## amorphous 1:1:2 indium-gallium-zinc oxide, In atom (bonded to 5 O; 2.78 Å from the defect) at interstitial H (charge +1; as a hydroxyl; nearest metals Zn at 2.4 Å, Zn at 2.6 Å, Ga at 2.6 Å, In at 2.8 Å and Ga at 2.8 Å)
HSE06 on r2SCAN geometries results
remark: such values missed their lab check, which had only other elements; a learned potential made the glass
¹¹⁵In NQCC (C_Q): -214 MHz

## α-cristobalite SiO<sub>2</sub>(101) with a surface chlorine density of 4.9 nm⁻², etch step (*O)3SiCl + HCl(g) + H2O(g) → (*O)2SiCl2 + *OH + H2O(g) (HCl breaking the Si-O back bond, with H2O as the proton's relay), 1.63 nm² cell
HSE06-D3(BJ)//r2SCAN+rVV10 results
remark: not checked against measurements; a better way to the gas may need less
desorption energy of the gas-phase product: 0.39 eV

## Ta2AlC (P63/mmc), B trapped at a vacancy of C, B next to 6 Ta
r2SCAN results
remark: not checked against measurements; the lowest interstitial has a host atom off its site, which may take a high barrier to reach; in the undisturbed crystal it would dissolve less, bind to vacancies more strongly and perhaps move faster
vacancy trapping energy of interstitial boron neglecting zero-point energy (positive when trapping is favorable): 3.01 eV
interstitial B–vacancy binding energy including zero-point energy (positive = attractive): 3.01 eV

## amorphous 2:1:3 indium-gallium-zinc oxide, O atom (bonded to 4 In; 2.95 Å from the defect) at an O vacancy (charge 0; the missing O was bonded to 2 In and 2 Zn; nearest metals In at 1.3 Å, Zn at 2.1 Å, In at 2.4 Å, Zn at 3.1 Å and Zn at 3.1 Å)
r2SCAN results
remark: not checked against measurements; a learned potential made the glass; with the core hole its sign may differ
initial-state O 1s core-level binding energy shift relative to the O average in the defect-free film: 0.23 eV
initial-state O 1s core-level binding energy shift relative to the same atom in the defect-free structure: 0.07 eV

## slab model of the monoclinic HfO<sub>2</sub> (111) surface (P21/c, free-standing, 6 cation layers), bare, doped with 2 N for O and 1 O vacancy per 49 Å² cell, dopants in the outermost cation layer
LDA on r2SCAN+rVV10 geometries results
remark: not checked against measurements
N solution energy E<sub>sol</sub> (NH<sub>3</sub> as source, H<sub>2</sub>O as by-product): 2.636 eV per N
doping-induced change in the vacuum level difference (dopant-side surface minus opposite surface): -0.66 eV

## hexagonal La2O3 (P-3m1), Y on La's site next to a vacancy of O, charge -1, spin 1/2, on the O site with 6 La at a mean 2.73 Å, about C1 symmetry, nucleus: La with 7 O at 2.31 to 2.76 Å, 3.96 Å from the atom with the most spin
HSE06 results
remark: this charge is never the stable one; the defect's images may have set the spin's place; the isotropic part lacks core polarization
¹³⁹La A-tensor principal component (smallest in magnitude): 15.1 MHz
lanthanum-139 principal hyperfine constant A<sub>2</sub> (second largest in magnitude): 15.6 MHz
lanthanum-139 principal hyperfine constant A<sub>zz</sub> (largest in magnitude): 16.2 MHz

## trigonal Te (P3121), interstitial Pd, with the pure elements as reservoirs
r2SCAN+rVV10 with HSE06 band edges results
remark: an unsure finite-size correction; a lower state may be missing; not checked against measurements
formation energy (E<sub>F</sub> = E<sub>g</sub>/2): 0.26 eV
favored charge state for the Fermi level at the gap center: 0.00 e

## Si–N bond cleavage by aqueous H<sub>2</sub>F<sub>3</sub>⁻ in the silicon nitride cluster model Si(NHSiH<sub>3</sub>)<sub>2</sub>(NH<sub>2</sub>)-NH<sub>2</sub>, 3 further explicit waters, etchant at 1 mol/L, an alternative to the lowest path found, associative path
r2SCAN-D4/SMD//B3LYP-D4 results
remark: this method missed its lab check; ωB97M-V's Si-N barriers are far below those from measured etch rates
maximum Gibbs energy rise from the reactants or any minimum to a later transition state at 25 °C: 36.6 kJ mol⁻¹

## beta-MoSi<sub>2</sub>, point defect Mn<sub>i</sub>
r2SCAN with HSE06 band edges results
remark: an unsure finite-size correction; a lower state may be missing; a charge may not be stable; such peaks were too low in GaN; this method missed its lab check on levels
free-to-bound emission peak (radiative hole capture, initial q = -2): 0.27 eV

## HCO adsorbed on Ru(0001) precovered with 1.9 chd per nm², 1.59 nm² cell, chd: 1,3-cyclohexadiene
optB88-vdW//rev-vdW-DF2 results
remark: the same calculation in rev-vdW-DF2 missed its lab check on clean surfaces; an adsorbed state may be short-lived; the clean surface's cell may differ in width
ΔE<sub>ads</sub> relative to the clean surface (positive = weaker adsorption): -0.05 eV

## 4H-SiC, point defect Ru<sub>i</sub>, net spin 1 μB at charge +1 and 0 μB at charge 0, in a metastable form at charge +1
DD-r2SCAN results
remark: one charge is never the lowest (negative U); such values missed their lab check
luminescence band width at 0 K for capture of an electron by the defect with charge +1: 0.42 eV
PL FWHM (0 K, hole capture, initial charge 0): 0.37 eV

## AlH<sub>2</sub>* + NiCl<sub>2</sub>* → AlH<sub>2</sub>Cl* + NiCl* step on the (100) surface of NiAl with Al termination
harmonic transition-state theory on r2SCAN+rVV10//rev-vdW-DF2 results
remark: the same calculation in rev-vdW-DF2 missed its lab check on barriers
log10 of the forward rate constant in s⁻¹ at 200 °C, per site at unit coverages: 8.6
log10 of the forward rate constant in s⁻¹ at 300 °C, per site at unit coverages: 9.2
log10 of the forward rate constant in s⁻¹ at 400 °C, per site at unit coverages: 9.6

## InGaZnO<sub>4</sub> in the amorphous state, In atom (with a share of the trapped electrons; neighbours O at 2.23, 2.23, 2.25 and 2.41 Å; nearest metal In at 2.98 Å; 1.84 Å from the defect) at an O vacancy holding one H (charge -1; as H on metal; the missing O was bonded to 3 In; nearest metals In at 1.7 Å, In at 1.8 Å, In at 2.2 Å, Zn at 3.1 Å and In at 3.2 Å)
LAK ΔSCF on r2SCAN geometries results
remark: not checked against measurements; a learned potential made the glass; it may ionize in a larger cell; metals trap two of the electrons, and in HSE06 such forms are almost never as stable as charge +1; without the cell's charged background, about 0.2 eV higher per unit of positive charge
indium 3d core-level binding energy minus its mean value in the film without defects: -0.54 eV

## zinc-blende GaAs, point defect Nb<sub>Ga</sub>, in its lowest form at each charge
r2SCAN results
Ω<sub>rel</sub> at q = 0: 8.5 Å³
biaxial strain coefficient of the formation energy, (001) plane, tensile strain positive, charge state q = 0: -44 meV/%
strain derivative of the defect formation energy under uniaxial tension along [110], charge state 0: -22 meV/%

## aqueous cleavage of the Si-H bond of SiH-H on an edge of a ten-atom cage cut from silicon and capped with H, as on a (100) face (a cluster model of silicon) by HF2⁻ with NH4⁺, 3 further explicit waters, etchant at 1 mol/L, its parts already together, associative path
PBE0-D3(BJ)/SMD//B3LYP-D4 results
remark: this method missed its lab check; the change with temperature is unreliable
decadic logarithm of the Eyring–Polanyi rate per bond in s⁻¹ at 80 °C with the pre-formed etchant complex at 1 mol dm⁻³: -1.2

## β-Ga2O3 (C2/m), Li on Ga's site, charge +1, spin 3/2, on the Ga site with 4 O at a mean 1.84 Å, about Cs symmetry, nucleus: O with 3 Ga at 1.85 to 2.01 Å, 4.91 Å from the atom with the most spin, mean of 2 alike
HSE06 results
remark: the ground state is unsure
site-projected net spin of p character (PAW sphere): 0.128 electrons

## non-polar orthorhombic (Pbcn) HfO2 with Sc on 6.25% of the cation sites and compensating vacancies on 1.56% of the O sites, clamped to the polar phase's (001) plane at -2% biaxial strain, in its own lowest orientation, one quasi-random Hf30Sc2O63 cell
PBEsol results
remark: not checked against measurements
energy difference from the polar Pca2_1 film, E − E<sub>film</sub>(Pca2_1): 46.8 meV per formula unit

## neutral complex [Au(C<sub>2</sub>H<sub>8</sub>N<sub>2</sub>)(OH)] in water, linear, singlet, ligand bound by 1 amine N; ligand, in any protonation state: ethylenediamine
ωB97M-V/SMD//B3LYP-D4 with no outer waters results
E<sub>HOMO</sub>: -9.392 eV
E(LUMO) (may correspond to a diffuse state): 1.111 eV
continuum solvation energy: -92.8 kJ mol⁻¹
molecular electric dipole moment: 11.53 D

## amorphous Ga-Zn oxide (Ga:Zn = 1:2), Zn atom (bonded to 4 O; 2.68 Å from the defect) at interstitial H (charge +1; as a hydroxyl; nearest metals Ga at 2.2 Å, Ga at 2.4 Å, Zn at 2.5 Å, Zn at 2.7 Å and Zn at 2.9 Å)
r2SCAN results
remark: such values missed their lab check; a learned potential made the glass; the sign means little, as η is near 1
⁶⁷Zn NQCC (C_Q): -23.2 MHz
asymmetry parameter η of the electric field gradient tensor: 0.98

## indium gallium oxide (amorphous, 1 In per 1 Ga), Ga atom (bonded to 5 O; to 4 O without the defect; 3.61 Å from the defect) at interstitial H (charge -1; as H on metal; nearest metals Ga at 1.5 Å, Ga at 1.7 Å, Ga at 2.9 Å, In at 3.0 Å and In at 3.3 Å)
LAK on r2SCAN geometries results
remark: such values missed their lab check; a learned potential made the glass; usually not the lowest form at this charge; the sign means little, as η is near 1
⁷¹Ga quadrupole coupling constant (C_Q): -14.4 MHz

## 2×1-reconstructed Ge(100) with each dimer atom terminated by one H, reaction Ge-H* + Si2Cl6 → Ge-Si(SiCl3)Cl2* + HCl (ligand exchange on a hydrogen-ended surface; SiCl3 = trichlorosilyl), 1.28 nm² cell
transition-state theory on rev-vdW-DF2//r2SCAN+rVV10 results
remark: not checked against measurements
log10 of the rate constant in s⁻¹ from the adsorbed state at 300 °C: 0.7
log10 of the rate constant in s⁻¹ from the adsorbed state at 400 °C: 2.6

## amorphous Ga-Zn oxide (Ga:Zn = 5:1), O atom (neighbours Ga at 1.91 Å (which has 4 O), Zn at 2.03 Å (4 O), Ga at 2.13 Å (5 O), Ga at 2.21 Å (5 O); 3.1 Å from the defect) at an O vacancy (charge +2; the missing O was bonded to 2 Ga and 1 Zn; nearest metals Zn at 2.2 Å, Ga at 2.4 Å, Ga at 2.9 Å, Zn at 3.3 Å and Ga at 3.3 Å)
LAK on r2SCAN geometries results
remark: such values missed their lab check; a learned potential made the glass; includes a lasting rearrangement of the glass; the sign means little, as η is near 1
¹⁷O quadrupolar coupling constant C_Q: 2.60 MHz
asymmetry parameter η of the electric field gradient tensor: 0.85

## *CH<sub>3</sub>NN → *CH<sub>2</sub>NN + *H over Pt(111)
optB88-vdW//rev-vdW-DF2 results
remark: not checked against measurements
energy of reaction with all species adsorbed separately: 0.28 eV

## bare tetragonal SrTiO3(001), TiO2-ended, ordered monolayer of the sulfonic acid C8H18O3S (R-SO3H → RSO3* + H*, R = octyl, H* on a surface anion)
rev-vdW-DF2 results
remark: not checked against measurements; a small difference, which magnifies errors
incremental reaction energy per added molecule (2.20 → 3.30 nm⁻², negative if exothermic): -3.4 eV
incremental reaction energy per added molecule (3.30 → 4.95 nm⁻², negative if exothermic): -1.3 eV

## first TS in the In-As bond-breaking reaction of OH⁻(aq) with the InAs model cluster In(OH)<sub>2</sub>(H<sub>2</sub>O)-AsH<sub>2</sub>, 1 further explicit water, etchant at 1 mol/L, hydrolysis; at this point: In-As breaks
B3LYP-D4/C-PCM results
In–As distance to the leaving group: 3.603 Å
imaginary frequency magnitude: 71 cm^-1

## zinc-blende CdTe (#216), point defect Sn<sub>Cd</sub>
r2SCAN+rVV10 with HSE06 band edges results
zero-phonon line for hole capture in charge state 0: 0.98 eV
lattice reorganization energy λ (h⁺ capture, initial q = 0): 0.28 eV
average phonon energy ⟨ħω⟩ for hole trapping at a defect of charge 0: 14 meV
lower bound to the Huang-Rhys S factor for hole capture at a centre in charge state 0: 19.5
classical hole capture barrier (q = 0): 0.45 eV
PL FWHM (300 K, hole capture, initial charge 0): 0.29 eV

## hydroxylated monoclinic ZrO2(-111), with 4.5 bridging OH per nm², C atom (bonded to H, C and 2 Co) of intact adsorbed dicobalt hexacarbonyl tert-butylacetylene, coverage 0.75 per nm²
r2SCAN ΔSCF on r2SCAN+rVV10 geometries results
remark: its lab check passed, but had no case like this; at best metastable, as a reacted form is lower; less sure, as electrons probably drifted into a level that the hole pulls down
C 1s binding energy (referenced to the vacuum level of the adsorbate-free surface, calibrated to one measured line): 289.32 eV

## ruthenium interstitial in amorphous MoN, relaxed from the largest voids, mean over sites
PBEsol on r2SCAN geometries results
remark: not checked against measurements; a learned potential made the glass
E<sub>sol</sub> (ref. bulk Ru): 0.83 eV

## fluorinated anatase TiO<sub>2</sub>(101), with 5.2 terminal F and 5.2 bridging F per nm², C atom (bonded to 3 H and C; C-C 1.49 Å) of intact adsorbed acetylacetone (enol), coverage 0.86 per nm²
PBEsol ΔSCF on r2SCAN+rVV10 geometries results
remark: its lab check passed, but had no case like this; a bond of the surface opens
C 1s binding energy (referenced to the vacuum level of the adsorbate-free surface, calibrated to one measured line): 291.43 eV

## C-type Sc<sub>2</sub>O<sub>3</sub>, N<sub>O</sub>-F<sub>O</sub> pair, charge 0, C1 symmetry, local vibrational mode: the only one, mainly a stretch of Sc-N
PBEsol at r2SCAN's lattice results
remark: its lab check passed, but had no case like this; may lie within the host's longitudinal optical band
harmonic frequency ω: 710 cm^-1

## amorphous Ga-Zn oxide (Ga:Zn = 1:5), O atom (neighbours Ga at 1.85 Å (which has 4 O), Zn at 1.94 Å (4 O), Zn at 1.99 Å (4 O); 2.36 Å from the defect) at an O vacancy (charge +2; the missing O was bonded to 1 Ga and 2 Zn; nearest metals Zn at 2.0 Å, Zn at 2.7 Å, Ga at 2.7 Å, Zn at 2.8 Å and Zn at 3.0 Å)
r2SCAN with a full core hole results
remark: such values missed their lab check; a learned potential made the glass; includes a lasting rearrangement of the glass
O K-edge onset energy relative to that of the same atom in the defect-free cell: -0.13 eV
change in oxygen K-edge X-ray absorption centroid energy from that of the same atom without the defect: 0.18 eV

## a Si dangling bond (backed by two O and one Si) near the interface of SiO2 on Si(110), 1.4 Å into the amorphous SiO2 from interface 1, total charge 0, reaction: Si-H + NH3 → Si-NH2 + H2
r2SCAN+rVV10 results
remark: one path at one site in one model; an end point may not be fully relaxed; more than one step, with one saddle converged; not checked against measurements
backward barrier: 2.07 eV